First-principles data

When the point defect v_S⁰ (site 2 of 2) in La₂S₃ [C2/m] (supercell of 30 atoms) is calculated with Hartree-Fock (remark: doubtful), the theoretical largest gap near E_F is 4.685 eV and the theoretical occupied-unoccupied gap is 4.685 eV. In the lab, undoped La2S3 (phase not stated) shows a band gap of 2.91 eV.
We ran mBEEF on the point defect v_N⁰ (site 1 of 4) in Mg₂SnSiN₄ [P2₁] (supercell of 32 atoms) and found that its theoretical largest gap near E_F is 1.695 eV and its theoretical occupied-unoccupied gap is 0.320 eV.
We ran BEEF-vdW on sodalite-type Ca₄Al₆O₁₃ and found that its theoretical largest gap near E_F is 4.225 eV and its theoretical occupied-unoccupied gap is 4.225 eV.
When the point defect Hᵢ⁰ in Sn₃Ge₃Se₂Te₄ [P1] (supercell of 24 atoms) is calculated with HLE17, the theoretical largest gap near E_F is 0.221 eV and the theoretical occupied-unoccupied gap is 0.000 eV.
We ran HSE on the point defect Frᵢ⁰ in Fr₂HCl [R3̄m] (supercell of 28 atoms) (remark: doubtful: the k-mesh, or the interpolation on it, may be too coarse) and found that its theoretical largest gap near E_F is 3.361 eV.
We ran MS-PBEl on Ba substituting for Rb in RbBeCl3 [C2/m] (1 in 6) and found that its theoretical largest gap near E_F is 5.720 eV and its theoretical occupied-unoccupied gap is 0.296 eV.
When the point defect Pb_Sn in Be₂Sn₂PAs₃ [C2] (x_Pb = 25%) is calculated with HLE17, the theoretical largest gap near E_F is 0.584 eV and the theoretical occupied-unoccupied gap is 0.584 eV.
We ran HSE on the point defect v_Cd⁰ (site 3 of 3) in Cd₃ZnSe₃Te [Pmm2] (supercell of 32 atoms) (remark: doubtful: the run may have ended in a false, metastable or unconverged electronic or spin state) and found that its theoretical largest gap near E_F is 1.526 eV, its theoretical occupied-unoccupied gap is 0.000 eV, its total magnetic moment per cell is 0.010 Bohr magnetons and its largest local spin magnetic moment μ_spin is 0.035 Bohr magnetons.